ordered Mg3Si0.5Ge1.5 [Amm2] | LAK (remark: doubtful: it includes the strain energy of another functional's geometry) | formation energy: 0.0 eV/atom
ordered Hf0.5Ti0.5Pd2O6 [C2/m] | LDA (remark: doubtful: it includes the strain energy of another functional's geometry) | formation energy: -1.6 eV/atom
Fe2MnGeN [I4/mcm] | r2SCAN (remark: doubtful: it includes the strain energy of another functional's geometry) | formation energy: 0.0 eV/atom
Hf3Ni2Si2Ge2 [Cm] | HSE06 | formation energy: -0.7 eV/atom
Ti3Se2 [I4/mmm] | r2SCAN (remark: doubtful: it includes the strain energy of another functional's geometry) | formation energy: -1.1 eV/atom
Ti2CoIn [C2/m] | PET-OMat-S (machine-learned potential) | formation energy: -0.3 eV/atom
AgHg2GaS2Se2 [Cm] | SevenNet-0 (machine-learned potential) | formation energy: -0.3 eV/atom
Ca3Zn5Ru2O12 [R32] | r2SCAN | formation energy: -1.8 eV/atom
Y3Pd2Al7 [R-3m] | r2SCAN | formation energy: -0.8 eV/atom
MgPb7Se8 [C2/m] | MS-PBEl (remark: doubtful: it includes the strain energy of another functional's geometry) | formation energy: -0.6 eV/atom
Ti3Ni4Ge2SnSi [Imm2] | PBEsol | formation energy: -0.6 eV/atom
Cs2ZnCl3F2 [Amm2] | r2SCAN | formation energy: -2.0 eV/atom
Ag4Cu [Pmmm] | vdW-DF3-opt1 (remark: doubtful: it includes the strain energy of another functional's geometry) | formation energy: 0.1 eV/atom
In2AlAs2Sb [I-4m2] | r²SCAN+SOC (remark: doubtful: it includes the strain energy of another functional's geometry) | formation energy: -0.4 eV/atom
SnPb2P2Se6 [P3] | PBEsol | formation energy: -0.2 eV/atom
AuGeP2 [I-42d] | PET-OMat-S (machine-learned potential) | formation energy: 0.0 eV/atom
Ti3Ga [Pmmn] | PBEsol | formation energy: -0.3 eV/atom
WPtAu [P4/nmm] | r²SCAN+rVV10 (remark: doubtful: it includes the strain energy of another functional's geometry) | formation energy: -0.1 eV/atom
HfNi2Te3 [C2/m] | r²SCAN+rVV10 | formation energy: -0.5 eV/atom
Cr3W3Pt2 [R32] | PBEsol | formation energy: 0.0 eV/atom
NbMoCr3C2 [Cm] | PET-OMat-S (machine-learned potential) | formation energy: -0.1 eV/atom
ZrTiPd [P4/mmm] | PET-OMAD-S (machine-learned potential) | formation energy: -0.5 eV/atom
Pt2ZnGa2 [P4/mbm] | r2SCAN | formation energy: -0.5 eV/atom
Be2ZnTe3 [Cc] | r2SCAN | formation energy: -0.5 eV/atom
GaSeF [Pnnm] | r²SCAN+D3(BJ) | formation energy: -1.6 eV/atom
AgSnSb [F-43m] | HSE06 (remark: doubtful: it includes the strain energy of another functional's geometry) | formation energy: 0.1 eV/atom
HfZrTiNi [I4/mmm] | r2SCAN | formation energy: -0.2 eV/atom
LaPS [Pnma] | r2SCAN | formation energy: -1.9 eV/atom
MgPb4Se5 [C2/m] | PBEsol | formation energy: -0.7 eV/atom
ScHfGe4 [Amm2] | PET-OMat-S (machine-learned potential) | formation energy: -0.5 eV/atom
MgZn2O3 [P-3m1] | LDA (remark: doubtful: it includes the strain energy of another functional's geometry) | formation energy: -2.2 eV/atom
Ta2RuN3 [P-62m] | r2SCAN | formation energy: -0.9 eV/atom